formula; case; functional; remark; Ge-H Wiberg bond order (bond to the leaving group); intrinsic atomic orbital charge on the central Ge [e]; intrinsic atomic orbital charge on the leaving H [e]; Ge-O Wiberg bond order (forming bond)
the transition state in the aqueous oxidation of the Ge-H bond of GeH2(GeH3)-H (a cluster model of germanium) by H2O2 with F⁻; "3 further explicit waters, etchant at 1 mol/L, its parts already together, one-step oxidation; at this point: Ge-O forms, H-O forms, Ge-H breaks, O-O breaks and H transfer"; ωB97M-V/SMD//B3LYP-D4; probably too high, as this functional overestimates saddles with a long O-O bond; 0.59; 0.34; 0.05; 0.14